{"compound": "Ag2CuPt", "space_group": "R3m", "method": "r2SCAN meta-GGA", "ΔEf [eV/atom]": -0.03}
{"compound": "MnP2S6", "space_group": "C2", "method": "r2SCAN+rVV10", "ΔEf [eV/atom]": -0.42}
{"compound": "Bi4Ca3Zn2", "space_group": "C2/m", "method": "r2SCAN+rVV10", "ΔEf [eV/atom]": -0.63}
{"compound": "FeK3Np2O9", "space_group": "P-3m1", "method": "r2SCAN meta-GGA", "ΔEf [eV/atom]": -2.58}
{"compound": "Ti4Mo2Si3C3", "space_group": "C2/c", "method": "r2SCAN meta-GGA", "ΔEf [eV/atom]": -0.67}
{"compound": "CoInNbNi", "space_group": "F-43m", "method": "r2SCAN meta-GGA", "ΔEf [eV/atom]": -0.14}
{"compound": "Au7Mg3", "space_group": "C2/m", "method": "r2SCAN meta-GGA", "ΔEf [eV/atom]": -0.44}
{"compound": "Na3Ce2AcS6", "space_group": "C2/m", "method": "r2SCAN+rVV10", "ΔEf [eV/atom]": -2.08}
{"compound": "IrNiSc2", "space_group": "P4/mmm", "method": "r2SCAN meta-GGA", "ΔEf [eV/atom]": -0.81}
{"compound": "InPd2Ta", "space_group": "P4/mmm", "method": "r2SCAN meta-GGA", "ΔEf [eV/atom]": -0.37}
{"compound": "Sc2TaIr9", "space_group": "P4/mmm", "method": "r2SCAN meta-GGA", "ΔEf [eV/atom]": -0.69}
{"compound": "Ag2TiV2Te6", "space_group": "C2/m", "method": "r2SCAN+rVV10", "ΔEf [eV/atom]": -0.42}
{"compound": "AlCa3N3", "space_group": "Cmcm", "method": "r2SCAN meta-GGA", "ΔEf [eV/atom]": -1.11}
{"compound": "Ba3Mg2Sn9", "space_group": "Immm", "method": "r2SCAN meta-GGA", "ΔEf [eV/atom]": -0.40}
{"compound": "mercury (Hg)", "space_group": "R-3m", "method": "r2SCAN meta-GGA", "ΔEf [eV/atom]": 0.00}
{"compound": "TlReO4", "space_group": "P21/c", "method": "r2SCAN meta-GGA", "ΔEf [eV/atom]": -1.66}
{"compound": "C16H16ClNO2S2", "space_group": "Pc", "method": "r2SCAN+rVV10", "ΔEf [eV/atom]": -0.14}
{"compound": "Ac3BO9Ru", "space_group": "P63", "method": "r2SCAN meta-GGA", "ΔEf [eV/atom]": -2.84}
{"compound": "Ba2F11Ni2Rb", "space_group": "I4/mmm", "method": "r2SCAN+U", "ΔEf [eV/atom]": -2.97}
{"compound": "B15Bi2K7O30Pb", "space_group": "R32", "method": "r2SCAN meta-GGA", "ΔEf [eV/atom]": -2.40}
{"compound": "K3VO4·7H2O", "space_group": "P21", "method": "r2SCAN meta-GGA", "ΔEf [eV/atom]": -1.43}
{"compound": "Bi8Ca3Pd4", "space_group": "Pbam", "method": "r2SCAN+rVV10", "ΔEf [eV/atom]": -0.56}
{"compound": "Pd2RhZn3Zr3", "space_group": "P-62m", "method": "r2SCAN meta-GGA", "ΔEf [eV/atom]": -0.60}
{"compound": "Mg5MnS6", "space_group": "C2/m", "method": "r2SCAN meta-GGA", "ΔEf [eV/atom]": -1.57}
{"compound": "F8K2NpSr", "space_group": "Pmmm", "method": "r2SCAN+U", "ΔEf [eV/atom]": -3.76}
{"compound": "Hf3Pd4Sc", "space_group": "Pm", "method": "r2SCAN meta-GGA", "ΔEf [eV/atom]": -0.72}
{"compound": "PSc2Sn", "space_group": "Cmcm", "method": "r2SCAN meta-GGA", "ΔEf [eV/atom]": -1.12}
{"compound": "I6KSbV", "space_group": "P312", "method": "r2SCAN+U+rVV10", "ΔEf [eV/atom]": -0.76}
{"compound": "NbMnNi2", "space_group": "P4/mmm", "method": "r2SCAN meta-GGA", "ΔEf [eV/atom]": -0.15}
{"compound": "Ba3Fe2O9Pb", "space_group": "P-3m1", "method": "r2SCAN+U", "ΔEf [eV/atom]": -2.09}
{"compound": "BaP2V2", "space_group": "I4/mmm", "method": "r2SCAN meta-GGA", "ΔEf [eV/atom]": -1.02}
{"compound": "La5Y3", "space_group": "Pmmm", "method": "r2SCAN meta-GGA", "ΔEf [eV/atom]": 0.03}